DFT results

LaYB4C4 (space group P4/m, no. 83), V_Y[0] defect, 40 atoms per supercell, pure elements as reference by GGA-PBEsol → ΔEf 3.97 eV
CdSiN2 (space group R3m), (11-20) surface, 7.8 Å film by GGA-PBEsol → valence band maximum below the vacuum level 5.20 eV
YPtGa3 (space group I-4m2, no. 119), O_i[0] defect, 25 atoms/cell by GGA-PBEsol → DOS within ~0.4 eV of EF 0.354 states/eV per atom
ZrN (space group P63/mmc), B substituting for N, under +0.8% of biaxial strain in the (0001) plane, 1 in 18 by GGA-PBEsol → DOS within ~0.4 eV of EF 0.283 states/eV per atom
LaC2, (001) film, thickness ≈ 13 Å by GGA-PBE → E_vac − EF 3.98 eV
In2SeS (space group P63mc, no. 186), sheet, N = 3 layers by rVV10 → hole eff. mass (directional harmonic avg.) 1.972 m₀
AlInSb2 (space group P-4m2, no. 115) by PET-OMAD-S+D3(BJ) (machine-learned potential) → B0 50 GPa
(010) TaNbAsP surface (space group Imm2, no. 44), 6.8 Å slab by r²SCAN → E_vac − EF 4.75 eV
(001) Ti2Ag surface (space group I4/mmm, no. 139), 11.9 Å slab by EAM (force field) → surface energy per unit area 1.65 J m⁻²
B19 TiAu (space group Pmma), (110) surface, 6.1 Å film by GGA-PBEsol → ⟨dNN⟩ 2.683 angstrom, film thickness (nucleus to nucleus) 4.711 angstrom, minimum atomic pair distance r_min 2.635 angstrom
Ti2HfCN2 (space group Imm2), (010) surface, 4.3 Å film by r²SCAN → ⟨dNN⟩ 2.096 angstrom, film thickness (nucleus to nucleus) 2.366 angstrom, minimum atomic pair distance r_min 2.075 angstrom
Ca2MgPbGe2 (space group P-4m2, no. 115) by SevenNet-l3i5 (machine-learned potential) → formation energy referenced to the F-43m phases of CaMgGe and CaPbGe -2.758 meV per atom